First-principles data

At the RPBE on r2SCAN geometries level, Ge_V in hexagonal VN (P-6m2) (remark: not checked against measurements) shows a heat of solution of germanium (references: bulk Ge and bulk V) of 5.36 eV.